PBEsol predicts that Ga7AlN8 in Cm, #8 (at 4 GPa) has a volume of 11 Å3/atom.